Computed values

the relaxation of a second structure type (r2SCAN) predicts that CaGeP₂ (No. 122) has a DFT bandgap difference (α-NaFeO₂ type minus original structure) of -1.11 eV and a V(α-NaFeO₂ type)/V(original phase) − 1 of -12.9 %.

the relaxation of a second structure type (r2SCAN) gives chalcopyrite ZnGeSb₂ a DFT bandgap difference (α-NaFeO₂ type minus original structure) of -0.14 eV and a V(α-NaFeO₂ type)/V(original phase) − 1 of -18.7 %.